DFT (r2SCAN) predicts that cubic antiperovskite Ca$_3$GeO (Pm$\bar{3}$m) has an electron effective mass m* of 0.12 m0.

DFT (r2SCAN) predicts that Tm2O3 (C2/m) has an electron effective mass m* of 1.00 m0.

r²SCAN+rVV10 predicts that monoclinic Ag(C$_4$H$_4$N$_2$)(NO$_2$) (C2/c) has an electron effective mass m* of 1.60 m0.

r²SCAN+rVV10 predicts that tetragonal ZrBa$_2$Se$_4$ (I4/mmm) has an electron effective mass m* of 0.25 m0.

DFT (r2SCAN) gives tetragonal Al$_2$CuAgS$_4$ (I$\bar{4}$2m) an electron effective mass m* of 0.26 m0.

DFT (r2SCAN) gives tetragonal Np$_2$O$_2$Te (I4/mmm) an electron effective mass m* of 2.50 m0.

r²SCAN+rVV10 gives triclinic C$_5$H$_{11}$F$_4$N$_2$P (P$\bar{1}$) an electron effective mass m* of 2.00 m0.

r²SCAN+rVV10 predicts that monoclinic RuTlNa$_2$Cl$_8$ (P2/m) has an electron effective mass m* of 43.00 m0.

DFT (r2SCAN) predicts that monoclinic Ca$_4$AcO$_{10}$B$_3$ (Cm) has an electron effective mass m* of 0.58 m0.

r²SCAN+rVV10 predicts that tetragonal PdSrTe (I4$_1$md) has an electron effective mass m* of 0.97 m0.

r²SCAN+rVV10 predicts that C17H17BrO3 (P-1) has an electron effective mass m* of 6.40 m0.

r²SCAN+rVV10 predicts that triclinic C$_{13}$H$_{10}$ClNO (P$\bar{1}$) has an electron effective mass m* of 6.00 m0.

r²SCAN+rVV10 gives C8H4Br6 (P21/c) an electron effective mass m* of 2.20 m0.

r²SCAN+rVV10 gives monoclinic AlGaCs$_2$Se$_4$ (C2) an electron effective mass m* of 0.63 m0.

r²SCAN+U+rVV10 gives monoclinic MnKICl$_2$ (P2$_1$/m) an electron effective mass m* of 7.30 m0.

DFT (r2SCAN) gives monoclinic NaTlS$_2$O$_8$ (C2/m) an electron effective mass m* of 1.30 m0.

r²SCAN+rVV10 predicts that monoclinic Cr$_2$ScRb$_3$Se$_6$ (C2/m) has an electron effective mass m* of 1.80 m0.

r²SCAN+U predicts that MnSn(PO4)2 (P21/m) has an electron effective mass m* of 0.63 m0.

DFT (r2SCAN) predicts that orthorhombic AgCaSb (Pnma) has an electron effective mass m* of 0.49 m0.

r²SCAN+rVV10 gives triclinic LiH$_7$S$_4$O$_{16}$ (P1) an electron effective mass m* of 0.58 m0.

DFT (r2SCAN) predicts that rhombohedral caesium hexafluoroarsenate (CsAsF$_6$) (R$\bar{3}$) has an electron effective mass m* of 0.92 m0.

DFT (r2SCAN) predicts that rhombohedral LiSr$_3$Be$_3$B$_3$O$_9$F$_4$ (R3m) has an electron effective mass m* of 0.57 m0.

DFT (r2SCAN) predicts that AgTiO(AsO4) (C2/c) has an electron effective mass m* of 1.50 m0.

r²SCAN+rVV10 predicts that ThI₂Cl₂ (C2/m, no. 12) has an electron effective mass m* of 6.40 m0.